## InCdCa2 in P4/mmm, tetragonal
r2SCAN-L results
density of states within about 0.2 eV of the Fermi energy: 0.548 states/eV per atom
average Fermi velocity: 6.015 10⁵ m/s

## PtRhSi in F-43m
TM results
density of states within about 0.2 eV of the Fermi energy: 0.324 states/eV per atom
average Fermi velocity: 8.997 10⁵ m/s

## SnPd5Se2 in I4/mmm, tetragonal, biaxial ε∥ = -1.5%, (001) plane
optB88-vdW results
density of states within about 0.2 eV of the Fermi energy: 0.364 states/eV per atom

## Zr2CO in R-3m, at 2 GPa
r²SCAN results
density of states within about 0.2 eV of the Fermi energy: 0.278 states/eV per atom
average Fermi velocity: 6.733 10⁵ m/s
direction-averaged ωp: 5.896 eV
unscreened plasma energy in the basal plane: 6.765 eV
unscreened plasma frequency along c: 3.573 eV
direction-averaged ρλ: 12.22 10⁻¹⁶ Ω m²

## D022 Ni3Ta in I4/mmm, tetragonal, (001) in-plane biaxial strain of -3.6%, no out-of-plane cell relaxation
WC results
density of states within about 0.2 eV of the Fermi energy: 0.343 states/eV per atom
average Fermi velocity: 4.663 10⁵ m/s

## Hf4ZnC2S in P-6m2, on the lattice of Hf4ZnN2S
HISS results
density of states within about 0.2 eV of the Fermi energy: 0.323 states/eV per atom

## Ta3ZrB4 in Pmm2, orthorhombic
HSE06 results
density of states within about 0.2 eV of the Fermi energy: 0.180 states/eV per atom

## MoTiC in P31m, trigonal
WC results
density of states within about 0.2 eV of the Fermi energy: 0.650 states/eV per atom

## Al5N2P2Sb in R3m, rhombohedral, under uniaxial strain of +2.25% in the [11-20] direction, other dimensions fixed
r2SCAN+SOC results
remark: doubtful
density of states within about 0.2 eV of the Fermi energy: 0.155 states/eV per atom

## SnLa in Cmcm, orthorhombic
r²SCAN results
density of states within about 0.2 eV of the Fermi energy: 0.743 states/eV per atom
average Fermi velocity: 3.535 10⁵ m/s
direction-averaged ωp: 2.850 eV
direction-averaged ρλ: 23.97 10⁻¹⁶ Ω m²

## BaSbAs in Amm2
PBEsol results
remark: doubtful
density of states within about 0.2 eV of the Fermi energy: 0.296 states/eV per atom

## Ba2Sb in Fm-3m, cubic
HISS+SOC results
density of states within about 0.2 eV of the Fermi energy: 0.524 states/eV per atom
average Fermi velocity: 4.730 10⁵ m/s
G_VRH: 11.43 GPa
polycrystalline Young's modulus (Hill): 29.90 GPa
elastic tensor component C11: 50.11 GPa
elastic tensor component C12: 13.86 GPa

## WTiP2 in P-3m1, trigonal
r²SCAN results
density of states within about 0.2 eV of the Fermi energy: 0.419 states/eV per atom
average Fermi velocity: 3.350 10⁵ m/s
direction-averaged ρλ: 18.39 10⁻¹⁶ Ω m²
(ρλ)_ab: 16.35 10⁻¹⁶ Ω m²
ρλ along the c-axis: 24.46 10⁻¹⁶ Ω m²

## AuPtLa2 in R-3m, rhombohedral
r2SCAN+SOC results
density of states within about 0.2 eV of the Fermi energy: 0.607 states/eV per atom
average Fermi velocity: 4.831 10⁵ m/s

## Heusler SnCo2Mn
PBEsol+SOC results
density of states within about 0.2 eV of the Fermi energy: 0.334 states/eV per atom
largest atomic spin magnetic moment: 3.167 μB
largest single-atom μ_orb (magnitude): 0.035 μB
observed: ordered moment = 3.6 μB (L2_1, for Mn)

## Cu6Ge2S in P-62m, on the lattice of Pd6Ge2S
WC results
density of states within about 0.2 eV of the Fermi energy: 0.320 states/eV per atom

## delta-Sb2Te, biaxial ε∥ = +3%, (0001) plane
rVV10 results
density of states within about 0.2 eV of the Fermi energy: 0.056 states/eV per atom
strain energy Es: 12.34 meV per atom
average in-plane stress (tensile positive): 1.934 GPa

## YRh in Pm-3m, cubic, lattice fixed to that of RhIn
SCAN results
remark: doubtful
density of states within about 0.2 eV of the Fermi energy: 0.293 states/eV per atom
average Fermi velocity: 4.561 10⁵ m/s

## Ir2Nb3V3 in R32, rhombohedral
LDA results
density of states within about 0.2 eV of the Fermi energy: 0.759 states/eV per atom

## BaIrNiAs2 in I-4m2
r²SCAN results
density of states within about 0.2 eV of the Fermi energy: 0.863 states/eV per atom

## Al2MoTi3 in P-3m1, trigonal
PBEsol results
density of states within about 0.2 eV of the Fermi energy: 0.448 states/eV per atom
G_VRH: 70.07 GPa
polycrystalline Young's modulus (Hill): 181.3 GPa
elastic tensor component C11: 257.4 GPa
elastic tensor component C12: 113.8 GPa
elastic tensor component C13: 75.72 GPa

## In2ZnY in P4/mmm, tetragonal
TPSS results
density of states within about 0.2 eV of the Fermi energy: 0.313 states/eV per atom
average Fermi velocity: 8.604 10⁵ m/s

## ZnPtSi in F-43m, cubic
r2SCAN+rVV10 results
density of states within about 0.2 eV of the Fermi energy: 0.364 states/eV per atom
average Fermi velocity: 10.74 10⁵ m/s
direction-averaged ωp: 8.418 eV
direction-averaged ρλ: 7.768 10⁻¹⁶ Ω m²

## Al3GaN3As in P3m1, trigonal, biaxial ε∥ = -0.8%, (0001) plane
LAK results
density of states within about 0.2 eV of the Fermi energy: 0.074 states/eV per atom

## Mg2AuHf in F-43m, cubic
LDA (VWN) results
density of states within about 0.2 eV of the Fermi energy: 0.463 states/eV per atom

## Pt2B in P6_3/mmc, hexagonal, biaxial ε∥ = +1.5%, (0001) plane
r2SCAN+SOC results
density of states within about 0.2 eV of the Fermi energy: 0.530 states/eV per atom
strain energy Es: 5.778 meV per atom
average in-plane stress (tensile positive): 4.720 GPa

## Nb2AlC in R-3m, +1.5% biaxial strain in the (0001) plane
rMS-RPBEl results
density of states within about 0.2 eV of the Fermi energy: 0.526 states/eV per atom
average Fermi velocity: 4.296 10⁵ m/s

## Al2ZnV in I-4m2, tetragonal
HSE06 results
density of states within about 0.2 eV of the Fermi energy: 0.321 states/eV per atom
average Fermi velocity: 5.602 10⁵ m/s
G_VRH: 81.16 GPa
polycrystalline Young's modulus (Hill): 200.2 GPa
elastic tensor component C11: 194.3 GPa
elastic tensor component C12: 136.5 GPa

## PtRhRuW in Pmmm, orthorhombic, lattice fixed to that of NbRuRhPt
PBEsol results
density of states within about 0.2 eV of the Fermi energy: 0.829 states/eV per atom
average Fermi velocity: 3.610 10⁵ m/s

## V4NbZr in F-43m, cubic
HSE12s results
density of states within about 0.2 eV of the Fermi energy: 1.452 states/eV per atom

## Fe2Ir2CaSrSi4 in C222, orthorhombic
r2SCAN+rVV10 results
density of states within about 0.2 eV of the Fermi energy: 0.593 states/eV per atom

## Ti3S3SeTe2 in P31m, trigonal
vdW-DF3-opt1 results
density of states within about 0.2 eV of the Fermi energy: 0.389 states/eV per atom